Simulation summary

r²SCAN predicts that tin replacing silicon in tetragonal ordered Ge₀.₉Si₀.₁ in No. 82 (1 of 4 replaced) has a unit-cell parameter a of 8.970 angstrom, a cell parameter along the c axis of 5.676 angstrom, a doped-site bond distance d_avg, averaged over the 4 nearest neighbours of 2.591 angstrom and a relative change in mean atomic volume of 1.550 %.

r2SCAN+D3(BJ) gives titanium replacing bismuth (next to 3 Bi) in sulphotsumoite (Bi₃Te₂S) (1 of 18 replaced) a unit-cell parameter a of 4.315 angstrom, a cell parameter along the c axis of 23.35 angstrom, a doped-site bond distance d_avg, averaged over the 3 nearest neighbours of 2.911 angstrom and a relative change in mean atomic volume of -2.218 %.